Formula; Symmetry; System; Functional; Remark; Result
Sr4Ca4SiGe3; I4mm, no. 107; -; HSE03; doubtful: it includes the strain energy of another functional's geometry; ΔH_mix relative to SrCaGe (P4/nmm) and SrCaSi (P4/nmm) 0.016 meV atom⁻¹
xilingolite (Pb3Bi2S6); -; Sn_Bi center (site 2 of 2), 25% Sn; TASK; -; "calculated max. energy gap near EF 0.737 eV; calculated HOMO-LUMO energy gap ΔEHL 0.000 eV"
Ag4CuS2; R-3m, no. 166; (0001) slab, 7.1 Å film; PBEsol; -; electronic density of states near the Fermi level (within about 0.2 eV) 0.424 states/eV per atom
cubic KTO; -; As_Ta center, 25% As; revTPSS; -; "absorption edge at α = 10 μm⁻¹ 3.418 eV; power reflection coefficient at 589 nm 17.93 %; optical constant n at 589 nm 2.469; k at 589 nm 0.000; optical constant n at 193 nm 1.141; k at 193 nm 0.971"
Ag9Zn2Ga; P4/mmm, no. 123; Cd_Zn center, 1 in 4; HISS; -; electronic density of states near the Fermi level (within about 0.4 eV) 0.240 states/eV per atom
strontium orthosilicate; Fddd, no. 70; (0 0 1) slab, 6.4 Å film; PBEsol; -; calculated band gap Eg 3.44 eV
Zr2Nb2CN; P4mm; V substituting for Nb (next to 4 C and 1 N), 1 in 8; r2SCAN; -; "lattice parameter along the a axis 3.128 angstrom; lattice parameter c 9.167 angstrom; mean distance between the dopant and its 5 nearest neighbours 2.150 angstrom; atomic volume change ΔΩ/Ω0 -1.401 %"
scandium monotelluride; P6_3/mmc, no. 194; (11-20) slab, 8.1 Å film; HSE06; -; E_vac − EF 3.45 eV
HfZr3Bi4; Pmmn; Sc substituting for Hf, 1 in 4; HSE06; -; electronic density of states near the Fermi level (within about 0.4 eV) 0.466 states/eV per atom
In2Se; P-3m1; (10-11) surface, 8.9 Å film; r²SCAN+rVV10; -; electronic density of states near the Fermi level (within about 0.2 eV) 0.349 states/eV per atom
ordered Sn0.25Si0.75; Imm2, no. 44; -; HSE06; -; calculated minimum direct energy gap 0.781 eV
Sn4S6SeTe; Cm; In substituting for Sn (next to 5 S and 1 Te), 1 in 8; PBEsol; -; energy of substitution 0.32 eV
zinc sulphide; P3m1, no. 156; C_S center (site 8 of 8), 1 in 24; r2SCAN; -; energy of substitution 6.30 eV
PtNi3Si4; P21/m; Zn substituting for Si (next to 6 Ni and 2 Si), 1 in 16; HSE06; -; electronic density of states near the Fermi level (within about 0.4 eV) 0.192 states/eV per atom
HfTiN2; P63/mmc; (11-20) surface, 7.7 Å film; optB88-vdW; doubtful: it includes the strain energy of another functional's geometry; surface energy σ 2.94 J/m²
Be4Si3CN8; C2, no. 5; -; HSE06; -; "mass per unit volume 3.283 g/cm³; average nearest-neighbor distance ⟨dNN⟩ 1.648 angstrom; lattice parameter along the a axis 5.616 angstrom; lattice constant b 7.822 angstrom; lattice parameter c 5.628 angstrom; β (conventional cell) 90.09 deg"
Pt5InGe; P4/mmm, no. 123; Ag_Pt center (12-fold site), 1 in 20; MACE-MPA-0 (machine-learned potential); -; energy of substitution 0.36 eV
ScPtGe; Pnma; Zn substituting for Pt, 1 in 8; r2SCAN; -; electronic density of states near the Fermi level (within about 0.4 eV) 0.378 states/eV per atom
LaAg2Al2; Cmme; -; TASK; -; electronic density of states near the Fermi level (within about 0.4 eV) 0.470 states/eV per atom
SrCa5Mg4; P4/mmm; -; PBEsol; -; cell volume per atom 33.5 Å³/atom
WMoSSe3; Pmc21; sheet, 1 layer; TASK; doubtful; electron affinity 3.70 eV
CdInAsS; R3m, no. 160; -; PBEsol; -; heat of formation -0.40 eV/atom
Pb2CdSeTe2; C2/m, no. 12; (1 1 0) slab, 8.3 Å film; PBEsol; -; electron affinity 3.64 eV
VMnCoSi; F-43m, no. 216; (1 1 0) slab, 5.9 Å film; vdW-DF; -; E_vac − EF 4.42 eV